Calculated properties

compound, symmetry, functional, computed minimum direct band gap [eV]
Y3FeInS7, #173, HSE06, 3.140
Mg2Hg6S5Se3, #156, TPSSh, 0.295